Computed values

r²SCAN run on hexagonal CuLaO2 (P63/mmc), nickel on the copper site (NiCu), 1/8 substitution finished: lattice constant a = 3.848 Å, lattice constant c = 11.27 Å, mean distance from the doped site to its 2 nearest neighbours = 1.771 Å, change in volume per atom = -0.073 %
HSE run on B11 AgTi, cobalt on the silver site (CoAg), 1/16 substitution finished: substitution energy = 1.20 eV
HSE run on Sr3Ca4Zn (P4/mmm), (110) surface, 8.2 Å film finished: density of states within about 0.2 eV of the Fermi level = 0.997 states/eV per atom
OFR2 run on trigonal IrTe2Zr6 (P31m) finished: density of states within about 0.4 eV of the Fermi level = 0.692 states/eV per atom
HSE run on NaCl-type CdSe finished: computed widest gap near the Fermi level = 0.305 eV, computed gap between filled and empty levels = 0.305 eV; vs measured: CdSe (hexagonal, P63mc): band gap 1.74 eV
r²SCAN run on TiCu3S4 (P-43m), neutral Cu interstitial, 32-atom cell, from the pure elements (remark: doubtful: it includes the strain energy of another functional's geometry) finished: formation energy = -0.54 eV
PBEsol+DMFT run on tetragonal GaGeMn (P4/nmm), sodium on the germanium site (NaGe), 1/8 substitution finished: largest lasting moment of a d shell in the paramagnet = 2.909 μB, largest instantaneous moment of a d shell = 3.221 μB
SevenNet-0 (machine-learned potential) run on monoclinic O10Sn2TiZn2Zr (Cm) finished: formation energy = -2.13 eV/atom